DFT results

[DFT-r2SCAN] Sr2CeO4 [Pbam]: strongest infrared line = 262 cm-1, strongest infrared line's intensity = 1931 km/mol, total infrared intensity = 5336 km/mol, highest polar longitudinal frequency = 555 cm-1
[DFT-r2SCAN] In4P6N12S [Cm]: energy above hull = 80 meV/atom, cohesive energy = 4.35 eV/atom, density = 4.52 g/cm³
[DFT-r2SCAN] gamma-MnP4: band edge's slope at 300 K (conduction edge at a fixed lattice) = -0.27 meV/K, band edge's zero point shift (conduction edge at a fixed lattice) = -79 meV, band edge's shift at 300 K (conduction edge at a fixed lattice) = -122 meV
[HSE06 with spin–orbit coupling] LuWO4Cl [P-1], p-type conduction: Seebeck coefficient at 600 K (doping 1e+18 per cm³) = 748 μV/K, Seebeck coefficient at 600 K (doping 1e+19 per cm³) = 549 μV/K, Seebeck coefficient at 600 K (doping 1e+20 per cm³) = 350 μV/K, Seebeck coefficient at 600 K (doping 1e+21 per cm³) = 144 μV/K
[DFT-r2SCAN] Na4SnS4 [P-421c]: energy above hull = 0.0 meV/atom, cohesive energy = 3.30 eV/atom, density = 2.64 g/cm³, formation energy with spin-orbit coupling = -1.149 eV/atom [measured: density 2.64 g/cm³ (tetragonal, directly measured)]
[r²SCAN with spin–orbit coupling] Ag2HgSiSeS3 [Cm] (remark: The undoped crystal's own electrons and holes change the coefficient by 10 μV/K or more up to 10¹⁸ per cm³ at 600 K and up to 10¹⁹ at 900 K, and the second set's often at heavier doping and lower temperature too. Those values, of which some even have their sign reversed, hang on the gap, and on giving electrons and holes the same relaxation time. r2SCAN usually makes a gap too narrow. HSE06 gives these bands a gap of 1.33 eV): undoped Seebeck coefficient (600 K) = -383 μV/K, undoped Seebeck coefficient (900 K) = -272 μV/K
[DFT-r2SCAN] BiScO4 [Cmmm]: formation energy = -2.14 eV per atom
[r²SCAN with spin–orbit coupling] Sn3S4 [C2/m], electron carriers (remark: The undoped crystal's own electrons and holes change the coefficient by 10 μV/K or more up to 10¹⁸ per cm³ at 600 K and up to 10¹⁹ at 900 K, and the second set's often at heavier doping and lower temperature too. Those values hang on the gap, and on giving electrons and holes the same relaxation time. r2SCAN usually makes a gap too narrow. HSE06 gives these bands a gap of 0.73 eV): Seebeck coefficient at 600 K (doping 1e+18 per cm³) = -414 μV/K, Seebeck coefficient at 600 K (doping 1e+19 per cm³) = -266 μV/K, Seebeck coefficient at 600 K (doping 1e+20 per cm³) = -140 μV/K, Seebeck coefficient at 600 K (doping 1e+21 per cm³) = -93 μV/K
[DFT-r2SCAN] MnP-type NiSi [Pnma]: mean linear thermal expansion (100 K) = 4.2 ppm/K, mean linear thermal expansion (200 K) = 8.2 ppm/K, mean linear thermal expansion (300 K) = 9.6 ppm/K, mean linear thermal expansion (400 K) = 10.2 ppm/K, mean linear thermal expansion (500 K) = 10.6 ppm/K, mean linear thermal expansion (700 K) = 10.9 ppm/K [measured: NiSi (Pnma): linear thermal expansion coefficient 12 10⁻⁶/K (approximate average for polycrystalline thin film)]
[DFT-r2SCAN] half-Heusler HfNiSi: rms displacement along one axis at 0 K (Hf) = 0.028 Å, rms displacement along one axis at 0 K (Ni) = 0.037 Å, rms displacement along one axis at 0 K (Si) = 0.045 Å
[r²SCAN+U] Li2CrCl4 [C2/c]: highest phonon frequency = 386 cm-1, highest longitudinal phonon frequency at gamma = 386 cm-1, mean phonon frequency = 195 cm-1, Debye temperature of the mean phonon frequency = 373 K, widest phonon gap = 0 cm-1, zero point energy = 36.2 meV/atom
[DFT-r2SCAN] Sr2LaIrO6 [R-3] (remark: may be too low, without LO-TO splitting): highest phonon frequency = 729 cm-1